Calculated properties

We ran MACE-MPA-0 (machine-learned potential) on InGaO3(11-20) surface in R3c (5.3-Å-thick slab) and found that its surface energy σ is 1.1 J/m2.